Task: estimate the r²SCAN result for the F–H complex (F(O)–H(i)) in romarchite (tin monoxide) (charge +2, C1 symmetry, local vibrational mode: the highest of 3, mainly a stretch of O-H).
Answer: mode kinetic energy fraction on the defect H 0.94, fraction of the mode's kinetic energy on one O atom 0.98 Å from the defect H atom 0.06 and tilt of the defect H atom's oscillation direction away from the c-axis 43 °

Task: estimate the r²SCAN result for Al on Zn's site next to a vacancy of Zn in zinc-blende ZnS (space group F-43m) (charge -1, Cs symmetry, local vibrational mode: the 5th highest of 5 found about its light atoms, mostly of atoms other than the defect's Al, in a phonon gap) (remark: the defect has a further local mode, which wasn't calculated).
Answer: fraction of the mode's kinetic energy on an S atom 2.29 Å from the defect's Al (larger fraction of 2 such atoms) 0.37, fraction of the mode's kinetic energy on an S atom 2.29 Å from the defect's Al (smaller fraction of 2 such atoms) 0.34 and fraction of the mode's kinetic energy on one S atom 2.30 Å from the defect Al atom 0.06

Q: What does r²SCAN give for Al on Zn's site next to Mg on Zn's site in wurtzite ZnO (space group P63mc) (charge +1, Cs symmetry, local vibrational mode: the 6th highest of 9, in a phonon gap)?
A: The mode kinetic energy fraction on the defect Mg is 0.32, the fraction of the mode's kinetic energy on an O atom 1.95 Å from the defect's Mg (larger fraction of 2 such atoms) is 0.08, the fraction of the mode's kinetic energy on an O atom 1.95 Å from the defect's Mg (smaller fraction of 2 such atoms) is 0.08, the kinetic energy distribution (KED) fraction for one zinc atom in the vicinity of the defect is 0.07, the mode kinetic energy fraction on the defect Al is 0.06 and the fraction of the mode's kinetic energy on an O atom 1.79 Å from the defect's Al (larger fraction of 2 such atoms) is 0.03.

Q: What does r²SCAN give for the N–Si complex (N(O)–Si(La)) in hexagonal lanthanum oxide (charge 0, at a 4-fold site of O, C1 but nearly Cs symmetry, local vibrational mode: the 3rd highest of 5)?
A: The fraction of the mode's kinetic energy on an O atom 1.68 Å from the defect's Si (larger fraction of 2 such atoms) is 0.34, the fraction of the mode's kinetic energy on an O atom 1.68 Å from the defect's Si (smaller fraction of 2 such atoms) is 0.28, the fraction of the mode's kinetic energy on one O atom 1.70 Å from the defect Si atom is 0.20, the mode kinetic energy fraction on the defect Si is 0.10 and the mode kinetic energy fraction on the defect N is 0.07.

Q: What does r²SCAN give for C on Si's site next to C on Si's site in 3C-SiC (space group F-43m) (3C polytype, charge +2, Cs symmetry, local vibrational mode: the 5th highest of 6, mostly of atoms other than the defect's C and C, in a phonon gap) (remark: the structure may be metastable in r2SCAN)?
A: The fractional contribution of a nearby carbon atom to the kinetic energy of the mode (greater of 2 such contributions) is 0.18, the modal KE fraction (nearby C, lower value of 2) is 0.17, the proportion of the vibrational mode's kinetic energy localised on the carbon neighbour with the greater share among the 2 at 1.61 Å from the defect's carbon is 0.10, the mode KE fraction on a C neighbor at 1.61 Å from the defect C (lower value of 2 such neighbors) is 0.10, the weight in the mode's kinetic energy distribution (KED) of a single C at 1.53 Å from the defect C, highest of 3 such atoms is 0.06 and the fraction of the mode's kinetic energy on one C atom 1.48 Å from the defect C atom is 0.05.

Task: estimate the r²SCAN result for the N–vacancy complex (N(As)–V(Ga)) in ZB gallium arsenide (charge -1, C3v symmetry, local vibrational mode: the highest of 2, 2-fold degenerate) (remark: the ground state's spin is unsure; the cell may be too small).
Answer: mode kinetic energy fraction on the defect N 0.92, largest single-atom fractional contribution to the mode kinetic energy among the 3 Ga neighbors 1.93 Å away from the N of the defect 0.03, mode KE fraction on one Ga at 1.93 Å from defect N (2nd highest of 3 values) 0.03 and 3rd largest fractional contribution to the mode kinetic energy among the 3 Ga neighbors 1.93 Å away from the N of the defect 0.03

Q: What does r²SCAN give for C on O's site next to Mg on Hf's site in HfO2 (space group Pca21) (charge +2, at a 3-fold site of O, C1 symmetry, local vibrational mode: the 2nd highest of 3, mainly a stretch of O-C)?
A: The mode kinetic energy fraction on the defect C is 0.66, the fraction of the mode's kinetic energy on one O atom 1.32 Å from the defect C atom is 0.29 and the fraction of the mode's kinetic energy on one O atom 1.30 Å from the defect C atom is 0.04.

Task: estimate the r²SCAN result for the P–Y complex (P(Si)–Y(Zr)) in zircon-type ZrSiO4 (charge 0, C2v symmetry, local vibrational mode: the only one) (remark: may lie within the host's longitudinal optical band).
Answer: mode kinetic energy fraction on the defect P 0.28, fraction of the mode's kinetic energy on an O atom 1.53 Å from the defect's P (larger fraction of 2 such atoms) 0.13, fraction of the mode's kinetic energy on an O atom 1.53 Å from the defect's P (smaller fraction of 2 such atoms) 0.13, fraction of the mode's kinetic energy on an O atom 1.54 Å from the defect's P (larger fraction of 2 such atoms) 0.07, fraction of the mode's kinetic energy on an O atom 1.54 Å from the defect's P (smaller fraction of 2 such atoms) 0.07 and tilt of the defect P atom's oscillation direction away from the c-axis 0 °

Q: What does r²SCAN give for the B–N complex (B(Ga)–N(i)) in wurtzite gallium nitride (space group P63mc, no. 186) (charge -1, Cs symmetry, local vibrational mode: the 9th highest of 10, in a phonon gap)?
A: The fraction of the mode's kinetic energy on one N atom 1.65 Å from the defect B atom is 0.43, the fraction of the mode's kinetic energy on one N atom 1.48 Å from the defect N atom is 0.09, the mode kinetic energy fraction on the defect B is 0.08, the kinetic energy distribution (KED) fraction for one nitrogen atom in the vicinity of the defect is 0.06, the fraction of the mode's kinetic energy on one N atom 1.69 Å from the defect B atom is 0.05 and the fraction of the mode's kinetic energy on one N atom 1.70 Å from the defect B atom is 0.04.

Q: What does r²SCAN give for the Si–Si complex (Si(Ge)–Si(Ge)) in hexagonal germanium dioxide (charge 0, C1 symmetry, local vibrational mode: the 14th highest of 16, in a phonon gap)?
A: The E_kin(atom)/E_kin(mode) for O at 1.63 Å from the defect Si (rank 4 of 4 such atoms, largest share first) is 0.05, the fraction of the mode's kinetic energy on the other of the two defect Si atoms is 0.05 and the fractional contribution to the mode's kinetic energy from the 3rd largest contributor of 3 oxygen atoms 1.62 Å from the defect's silicon is 0.02.

Q: What does r²SCAN give for the O–H complex (O(P)–H(i)) in ZB indium phosphide (charge +2, Cs symmetry, local vibrational mode: the 2nd highest of 5, a bend or wag of H across its bond to O) (remark: the structure may be metastable in r2SCAN)?
A: The mode kinetic energy fraction on the defect H is 0.97, the mode kinetic energy fraction on the defect O is 0.03 and the angle between ⟨110⟩ and the displacement of the defect H atom is 0 °.